[r2SCAN with spin-orbit coupling] AlZnRb2As2Br (#119): Rashba contribution to the spin texture at the conduction band edge (r2SCAN) = 0.00 %, valley splitting at the valence band maximum (r2SCAN) = 0.000 meV
[r2SCAN with spin-orbit coupling] Ba9Bi4C6H6Te4I5F17 (P3): Rashba contribution to the spin texture at the conduction band edge (r2SCAN) = 100 %, proportion of conduction band edge spin polarization along one axis, r2SCAN meta-GGA = 50 %, overall single-axis fraction of the CBM spin texture (r2SCAN) = 50 %, valley splitting at the valence band maximum (r2SCAN) = 0.000 meV